La2Al2Ge [Cmcm], neutral germanium self-interstitial, 30 atoms per supercell, pure elements as reference by LDA (remark: doubtful: it includes the strain energy of another functional's geometry) => energy of formation 1.29 eV